Computed values

Calculations on Li2IrSi3 in P63/mmc with PBE yield a net magnetic moment μ of 0.00 Bohr magnetons per atom. With r2SCAN, we obtain for Li2TiS2 in P-3m1, No. 164 (remark: the magnetic order is undecided) a maximum local magnetic moment of 1.38 Bohr magnetons and a μ0M of 0.00 T.